First-principles data

formula & space group & case & functional & remark & ΔE$_{sub}$ [eV] \\
\hline
monoclinic Ir$_3$Ni$_5$Si$_8$ & No. 8 & substitutional Pt impurity at the Ir site ($\mathrm{Pt_{Ir}}$) (6-fold site), 1 in 6 & r2SCAN & - & 0.21 \\
monoclinic CdCs$_4$Pb$_2$Zn & No. 12 & substitutional Au impurity at the Cd site ($\mathrm{Au_{Cd}}$), 1 in 4 & PET-OMat-S (machine-learned potential) & - & -0.26 \\
monoclinic Co$_7$Nb$_2$RuTa$_2$ & No. 12 & substitutional Zn impurity at the Co site ($\mathrm{Zn_{Co}}$) (site 3 of 4), 1 in 21 & PBEsol & - & 0.32 \\
orthorhombic In$_2$MnO$_8$Te & No. 65 & substitutional Mg impurity at the In site ($\mathrm{Mg_{In}}$), 1 in 4 & PBEsol & - & -1.45 \\
CdB2GeO6 & R-3 & Si substituting for B, 1 in 8 & vdW-DF-cx & doubtful: it includes the strain energy of another functional's geometry & 1.74 \\
tetragonal HfO$_3$Sr & - & substitutional In impurity at the Sr site ($\mathrm{In_{Sr}}$), 1 in 8 & PBEsol & - & 5.41 \\
tetragonal Ga$_2$LaPdRh & No. 119 & substitutional Ag impurity at the Pd site ($\mathrm{Ag_{Pd}}$), 1 in 5 & PET-MAD-S 1.6 (machine-learned potential) & doubtful: it relaxed to a cell whose proportions differ from the given one's by over 8% & 1.20 \\
orthorhombic GaIr$_3$La$_4$ & No. 25 & substitutional Pt impurity at the Ir site ($\mathrm{Pt_{Ir}}$) (site 2 of 3), 1 in 12 & r2SCAN & - & -1.04 \\
tetragonal CdHg$_2$MgTe$_4$ & No. 121 & substitutional Ga impurity at the Hg site ($\mathrm{Ga_{Hg}}$), 1 in 8 & SevenNet-l3i5 (machine-learned potential) & - & -0.21 \\
cubic MgRh$_2$ & No. 227 & substitutional Pt impurity at the Rh site ($\mathrm{Pt_{Rh}}$), 1 in 16 & HSE06 & - & -0.65 \\
monoclinic Ti & No. 12 & Hf at a substitutional site ($\mathrm{Hf_{Ti}}$) (site 1 of 2), 1 in 36 & HSE06 & - & 0.25 \\
Hf5ZrC4N2 & P3m1 & S substituting for C (site 1 of 4), 1 in 16 & HSE06 & - & 1.23 \\
orthorhombic CrMg$_3$N$_4$ & No. 31 & substitutional O impurity at the N site ($\mathrm{O_{N}}$) (site 2 of 3), 1 in 16 & PBEsol & - & -2.77 \\
tetragonal AuRuTa & No. 107 & substitutional Ga impurity at the Au site ($\mathrm{Ga_{Au}}$), 1 in 9 & MACE-MPA-0+D3(BJ) (machine-learned potential) & - & -0.74 \\
Ag3AsS4 & Pmn21 & W substituting for Ag (site 2 of 2), 1 in 12 & HSE06 & - & 0.43 \\
Pt3Ag & I4/mmm & Zn substituting for Ag, 1 in 8 & r2SCAN & - & -1.46 \\
CuBO2 & I-42d & Al substituting for B, 1 in 10 & PBEsol & - & -1.52 \\
trigonal In$_3$Pt$_2$ & No. 164 & substitutional Sn impurity at the In site ($\mathrm{Sn_{In}}$) (11-fold site), 1 in 18 & r2SCAN+SOC & doubtful: it includes the strain energy of another functional's geometry & 0.44 \\
B1 BrRb & - & substitutional I impurity at the Br site ($\mathrm{I_{Br}}$), 1 in 16 & MS2 & doubtful: it includes the strain energy of another functional's geometry & 0.54 \\
CaGeO3 perovskite & Pnma & Te substituting for Ca, 1 in 8 & HSE06 & - & 8.82 \\
hexagonal GeSb$_4$Te$_7$ & - & substitutional Pd impurity at the Sb site ($\mathrm{Pd_{Sb}}$) (site 2 of 2), 1 in 16 & MS-B86bl & doubtful: it includes the strain energy of another functional's geometry & 0.25 \\
orthorhombic Ge$_2$Sn & No. 25 & substitutional Bi impurity at the Sn site ($\mathrm{Bi_{Sn}}$) (site 2 of 4), 1 in 8 & r2SCAN+SOC & doubtful: it includes the strain energy of another functional's geometry & 0.91 \\
AlB2-type Si$_2$Y & - & substitutional Pd impurity at the Si site ($\mathrm{Pd_{Si}}$), 1 in 16 & HSE06 & - & -3.47 \\
monoclinic BaBr$_2$H & No. 10 & substitutional K impurity at the Ba site ($\mathrm{K_{Ba}}$) (10-fold site), 1 in 8 & PBEsol & - & 4.18 \\
monoclinic OsP$_4$Ru & No. 10 & substitutional Mn impurity at the Ru site ($\mathrm{Mn_{Ru}}$), 1 in 8 & rMS-RPBEl & doubtful: it includes the strain energy of another functional's geometry & 0.74 \\
Ag2SiTe3 & Cm & Au substituting for Ag, 1 in 12 & OFR2 & doubtful: it includes the strain energy of another functional's geometry & 0.24 \\
tetragonal Ir$_3$V$_2$Zn & No. 123 & substitutional Cu impurity at the Zn site ($\mathrm{Cu_{Zn}}$), 1 in 4 & rev-vdW-DF2 & doubtful: it includes the strain energy of another functional's geometry & 0.66 \\
ilmenite CdO$_3$Sn & No. 148 & substitutional Br impurity at the O site ($\mathrm{Br_{O}}$), 1 in 24 & r2SCAN & - & 3.80 \\
pyrochlore La$_2$O$_7$Sn$_2$ & - & substitutional Cd impurity at the Sn site ($\mathrm{Cd_{Sn}}$), 1 in 8 & BEEF-vdW & doubtful: it includes the strain energy of another functional's geometry & 5.02 \\
orthorhombic As$_3$Ga$_3$InP & No. 25 & substitutional Be impurity at the Ga site ($\mathrm{Be_{Ga}}$) (next to 3 As and 1 P), 1 in 12 & PBEsol & doubtful & 0.61 \\
rhombohedral BS$_3$Te$_4$Y$_8$ & No. 166 & substitutional C impurity at the S site ($\mathrm{C_{S}}$), 1 in 6 & optPBE-vdW & doubtful: it includes the strain energy of another functional's geometry & 3.11 \\
hexagonal Hf$_2$S & No. 194 & substitutional Ga impurity at the Hf site ($\mathrm{Ga_{Hf}}$), 1 in 16 & r2SCAN+rVV10 & doubtful: it includes the strain energy of another functional's geometry & 1.08 \\